compound, system, theory, remark, result
interstitial O in amorphous InGaZnO4 of low density (5.24 g/cm³), "charge -2, as an oxide ion, with O bonded to Ga at 1.82 Å, Ga at 1.87 Å, Ga at 2.04 Å", DFT-r2SCAN, a learned potential made the glass, "highest local vibrational mode frequency of the defect (harmonic, frozen host) 708 1/cm; Bader charge of that O -1.33 e"
fluorine substituting for oxygen in amorphous indium gallium zinc oxide (In:Ga:Zn = 5:1:6), "charge +1, as a fluoride ion, with F bonded to Zn at 2.06 Å, In at 2.20 Å", DFT-r2SCAN, a learned potential made the glass, "highest local vibrational mode frequency of the defect (harmonic, frozen host) 323 1/cm; Bader charge of that F -0.81 e"
F on O's site in amorphous In-Ga-Zn oxide (In:Ga:Zn = 3:2:1), "charge -1, as a fluoride ion, with two electrons trapped near it, with F bonded to Ga at 1.94 Å, Ga at 2.05 Å, In at 2.45 Å", DFT-r2SCAN, a learned potential made the glass; in a larger cell the conduction band may take its electrons, "highest local vibrational mode frequency of the defect (harmonic, frozen host) 409 1/cm; Bader charge of that F -0.82 e"
amorphous indium zinc oxide (In:Zn = 1:3 in atomic ratio) with interstitial oxygen, "charge -2, as an oxide ion, with O bonded to Zn at 1.97 Å, In at 2.11 Å, In at 2.11 Å, Zn at 2.33 Å", DFT-r2SCAN, a learned potential made the glass, "highest local vibrational mode frequency of the defect (harmonic, frozen host) 539 1/cm; Bader charge of that O -1.27 e"
fluorine substituting for oxygen in amorphous indium gallium zinc oxide (In:Ga:Zn = 4:1:1), "charge -1, as a fluoride ion, with two electrons trapped near it, with F bonded to Ga at 2.01 Å, In at 2.15 Å, Ga at 2.25 Å", DFT-r2SCAN, a learned potential made the glass; in a larger cell the conduction band may take its electrons, "highest local vibrational mode frequency of the defect (harmonic, frozen host) 404 1/cm; Bader charge of that F -0.80 e"